DFT results

A two-dimensional structure of germanium(II) selenide (+6% equibiaxial in-plane strain) was studied in DFT (r2SCAN), where its E_vac − E_CBM equals 3.77 eV.
Within PET-OMat-S (machine-learned potential), NiAuCu2In2 in P-6m2 is found to have a frequency of the lowest Γ-point optical mode (negative values denote imaginary frequencies) of -55.42 1/cm.
W2Si3Ge in Amm2 (biaxial ε∥ = +1.6%, (001) plane) was studied in DFT (r2SCAN), where its d_max from Si to its first coordination shell equals 2.702 Å and its lattice strain Δd/d0 of the (001) planes equals -0.532 %.
WMoZn12 in R-3m (biaxial ε∥ = -3%, (0001) plane) was studied in DFT (PBE), where its a-axis length equals 5.277 Å, its unit-cell parameter c equals 27.09 Å, its density ρ equals 8.118 g/cc, its average distance from each atom to its closest neighbor equals 2.637 Å, its shortest bond length from Mo to its first coordination sphere equals 2.638 Å and its d_max from Mo to its first coordination shell equals 2.721 Å.